Q: What does r2SCAN+D3(BJ) give for MgSb2F8 (space group C2/m)?
A: The a-axis length is 9.182 Å, the lattice constant b is 6.895 Å, the c-axis lattice parameter is 5.114 Å, the theoretical density is 4.502 g/cm³, the average distance from each atom to its closest neighbor is 1.990 Å and the β angle of the conventional unit cell is 107.0 degrees.

Task: estimate the DFT-PBEsol result for SrSiF (space group R-3m).
Answer: transverse acoustic velocity vT in polycrystalline form 3.242 km s⁻¹ and elastic Debye temperature θD 397.0 K

Task: estimate the DFT-HSE06 result for TiNb2Mo (space group F-43m).
Answer: cell volume per atom 17 Å3/atom

Q: What does DFT-PBEsol give for Si2GeSn (space group P3m1) (-2% biaxial strain in the (10-10) plane)?
A: The electronic density of states near the Fermi level (within about 0.2 eV) is 0.148 states/eV per atom, the unscreened plasma energy averaged over polarisation directions is 1.634 eV, the orientation-averaged ρλ product is 75.06 10⁻¹⁶ Ω m², the strain-induced change in total energy is 8.492 meV/atom and the average in-plane normal stress (+ tensile, − compressive) is -2.959 GPa.

Task: estimate the DFT-PBEsol result for CsYS2 (space group P6_3/mmc).
Answer: cell volume per atom 28 Å3/atom

Task: estimate the DFT-r2SCAN result for InAl2N3 (space group P3m1) (uniaxial strain ε = +2% along [0001]).
Answer: a-axis length 3.215 Å, c-axis lattice parameter 8.185 Å, theoretical density 4.779 g/cm³, average distance from each atom to its closest neighbor 1.933 Å, d_min(N–first shell) 1.872 Å and longest center-to-vertex distance in the N coordination polyhedron 2.208 Å

Task: estimate the r2SCAN+SOC result for Sr6As3ICl2 (space group C2/m).
Answer: mh* (harmonic average over directions) 0.691 m0 and energy of mixing ΔE_mix (reference states: Sr2AsCl and Sr2AsI, both in space group R-3m) 15.69 meV/atom

Task: estimate the HISS result for InB3P4 (space group Cm) (remark: doubtful).
Answer: calculated smallest direct gap 1.219 eV

Task: estimate the DFT-r2SCAN result for GeSb (space group Fm-3m) (with the lattice vectors of AuSb).
Answer: electron-phonon resistivity at 300 K 11 uOhm cm

Q: What does DFT-r2SCAN give for Zr3SeS5 (space group R3)?
A: The calculated smallest direct gap is 1.558 eV.

Task: estimate the PBE0 result for Be6ZnS2Se5 (space group R3m).
Answer: cell volume per atom 17 Å3/atom

Q: What does revTPSS give for ordered Sc0.75In0.25N (space group Pmmm) (-1.2% (010) biaxial strain)?
A: The calculated smallest direct gap is 0.735 eV.